Compound, Space group, Method, Electron effective mass [m0]
Sn2PbBaO6, "P4/mmm, #123", GGA-PBEsol, 0.23